Computed values

The N-H pair (N<sub>O</sub>–H<sub>i</sub>) in theta-aluminum oxide (defect charge +1, S = 1/2, O position (3 × Al, d<sub>avg</sub> = 1.79 Å), ~C1 point symmetry) was studied in PBEsol on HSE06 geometries (remark: this charge is never the stable one), where its total aluminum spin population equals 0.01 electrons, its total hydrogen spin population equals 0.00 electrons, its total nitrogen spin population equals 0.78 electrons and its total oxygen spin population equals 0.21 electrons.

Within DD-r2SCAN, a pair made of a vanadium atom occupying a Si lattice site and a H interstitial defect in 4H-silicon carbide (at the k site of Si, total magnetic moment 1 μ_B for q = -1 and 2 μ_B for q = -2) (remark: such barriers missed their lab check, and real ones can be far lower) is found to have a classical activation energy for electron capture at charge -1, from the CC diagram of 0.25 eV and a Marcus activation energy for electron capture by the defect in charge state -1 of 0.23 eV.

A N atom occupying an O lattice site in magnesia (total spin moment of 1 μB in the +4 charge state and 0 μB in the +3 charge state) was studied in HISS (remark: it has rearranged away from the named sites; an unsure charge correction; this method missed its lab check), where its (4+/3+) level relative to the valence band maximum equals 0.76 eV and its (4+/3+) level's depth below the conduction band minimum equals 7.05 eV.

Within HSE06 ΔSCF on r2SCAN+rVV10 geometries, an I atom (bonded to Si; accepting an H bond from O; one of 3 alike) of intact adsorbed SiI4 on a-HfO<sub>2</sub> (6.7 OH/nm²) (adsorption density 0.84 nm⁻²) (remark: not checked against measurements; one small patch, and a learned potential made the glass; at best metastable, as a reacted form is lower) is found to have a ΔBE(I 3d5/2) vs. I bonded to Si in SiI<sub>4</sub>(g) of -3.22 eV.

Within optB88-vdW//rev-vdW-DF2, the reaction N<sub>2</sub>H<sub>4</sub>* + F* → NH<sub>2</sub>NH* + HF* on Mo(321) precovered with 10.8 F per nm² (A = 1.11 nm²) (remark: the same calculation in rev-vdW-DF2 missed its lab check on clean surfaces' barriers) is found to have a reverse activation barrier from the separately adsorbed products of 0.55 eV.

Within harmonic transition-state theory on r2SCAN+rVV10//rev-vdW-DF2, the reaction HI* → H* + I* on Si-terminated NbSi2(10-12) precovered with 5.2 I per nm² (1.53 nm² cell) (remark: the same calculation in rev-vdW-DF2 missed its lab check on clean surfaces' barriers; the surface itself rearranges; any barrier to entering the layer is left out; the saddle is mainly another motion than the bond's breaking) is found to have a log10 of the reactive sticking coefficient at 300 °C, neglecting site blocking by the layer of -0.1.

the second transition state in the aqueous oxidation of the Ge-Si bond of Ge(SiH3)(OH)2-SiH3 (a cluster model of SiGe) by HO2⁻ (2 further explicit waters, etchant at 1 mol/L, multistep oxidation; at this point: Ge-Si breaks) was studied in B3LYP-D4/C-PCM, where its r(Ge–Si_leaving) equals 2.897 Å and its imag. freq. (abs. value) equals 41 1/cm.

An O atom (bonded to 2 In and 1 Ga; 3.38 Å from the defect) at an O vacancy holding two H (charge 0; as two H on metals; the missing O was bonded to 3 In and 1 Ga; nearest metals Ga at 1.9 Å, In at 2.3 Å, In at 2.4 Å, In at 2.8 Å and Zn at 3.3 Å) in InGaZnO<sub>4</sub> (amorphous, low density, 5.53 g/cm³) was studied in r2SCAN meta-GGA (remark: not checked against measurements; a learned potential made the glass; includes a lasting rearrangement of the glass; with the core hole its sign may differ), where its initial-state O 1s core-level binding energy shift relative to the O average in the defect-free film equals -0.19 eV and its initial-state oxygen 1s core-electron binding energy minus that of the same atom without the defect equals 0.05 eV.

Within optB88-vdW//rev-vdW-DF2, the splitting of CHCHCH* into C<sub>2</sub>H<sub>2</sub>* and CH* on the NiAl(100) surface with aluminum as the outermost layer (remark: the same calculation in rev-vdW-DF2 missed its lab check; a much lower path may exist) is found to have an intrinsic activation energy of the surface step, from the adsorbed reactant of 2.02 eV.

the reaction Ru(MeCp)2* → Ru(cyclo[C(CH2)CHCHCHCH])(MeCp)* + H* on Ru(0001) precovered with 7.5 NH per nm² (A = 1.59 nm²) was studied in rev-vdW-DF2 (remark: this method missed its lab check on clean surfaces' barriers; the layer has a lower arrangement that the search missed; it binds differently on the clean surface), where its change in transition-state energy from the clean surface, with both energies relative to the gas equals 0.90 eV.

Within r2SCAN ΔSCF on r2SCAN+rVV10 geometries, a W atom (in F5W; bonded to 5 F, and to 2 Ge of the surface) of reacted WF6 (split into F5W (on Ge and Si) and F (on Si)) on bare Si0.5Ge0.5(100), with buckled dimers (p(2×2)) (coverage 0.82 per nm²) (remark: its lab check passed, but had no case like this; one random arrangement of the alloy; its calibration, in a metal, may not carry over; other products may be lower; less sure, as electrons probably drifted into a level that the hole pulls down; less sure for a transition metal in a compound) is found to have a BE(W 4f7/2) relative to E<sub>vac</sub> of the surface prior to adsorption (single-line experimental calibration) of 39.63 eV.

Within HSE06-D3(BJ)//r2SCAN+rVV10 with a CCSD(T) cluster correction, the reaction O-GeF3* + H2O → O-GeF2(OH)* + HF (co-reactant's ligand exchange; following O-H* + GeF4 → O-GeF3* + HF; the grafted Ge is bonded to one O of the surface) on low-cristobalite SiO<sub>2</sub>(101) carrying 4.9 single (Q³) SiOH groups per 100 Å² (simulation cell of area 1.63 nm²) (remark: not checked against measurements) is found to have a binding energy of the reactant to the surface (negative if bound) of -0.62 eV, a reaction energy with reactants and products at infinite separation of -0.05 eV, an energy of reaction with all products still adsorbed, relative to the isolated reactants of -0.66 eV and a desorption energy E<sub>des</sub> of the gaseous product of 0.61 eV.

interstitial O in amorphous In-Ga-Zn oxide (In:Ga:Zn = 3:1:2) (at a site where it rests at charge 0 as a peroxide ion, with O bonded to Ga at 1.86 Å, In at 2.27 Å, and O bonded to Zn at 2.02 Å, In at 2.32 Å, Fermi level at the conduction band minimum, against ½O2) was studied in HSE06 hybrid DFT (remark: a learned potential made the glass; not checked against measurements, and a related check on crystals missed; one site in one model), where its formation energy in charge state -2 equals -0.45 eV.

Within ωB97M-V//r2SCAN+rVV10, the ligand transfer F* + SiFCl3 → Cl* + SiF2Cl2, which hands Cl to a top La atom (originally bonded to 9 F) on LaF3(0001) (1.33 nm² cell) (remark: not checked against measurements) is found to have an energy of the most strongly bound state found relative to the separated reactants of -1.51 eV.

Within r2SCAN with HSE06 band edges, a W atom occupying a Mg lattice site in normal spinel magnesium aluminum oxide (at the chemical-potential limit giving the lowest formation energy, Δμ(W) = 0 eV, Δμ(Mg) = -3.01 eV (elemental references)) (remark: not checked against measurements) is found to have a defect formation energy at the valence band maximum (q = +2) of -4.00 eV, a defect formation energy at the valence band maximum (q = +1) of 0.51 eV, a defect formation energy at the valence band maximum (q = 0) of 5.95 eV, a defect formation energy at the valence band maximum (q = -1) of 12.40 eV, a defect formation energy at the valence band maximum (q = -2) of 18.95 eV and a formation energy (E<sub>F</sub> = E<sub>g</sub>/2) of 3.18 eV.

Within r2SCAN-D4//ωB97X-D3(BJ), the gas-phase ion-pair formation e⁻ + Si(NMe2)3(OEt) → Si(NMe2)2(OEt)⁻ + NMe2⁺ (rearranged) + e⁻ (remark: not checked against measurements) is found to have a thermodynamic threshold energy at 0 K of 8.88 eV.